| Compound | Method | Threshold energy for direct absorption of 1 per micrometer [eV] | Calculated absorption threshold measured from the band-gap energy [eV] | Threshold energy for direct absorption of 10 per micrometer [eV] | Direct absorption coefficient at 589 nm [per μm] | Limiting efficiency of a 0.5-micrometre-thick solar cell based on the direct absorption spectrum [%] |
|---|---|---|---|---|---|---|
| glaserite-type K3NaCr2O8 | r2SCAN shifted to the HSE06 gap | 4.58 | 0.09 | 4.65 | 0.00 | 0.0 |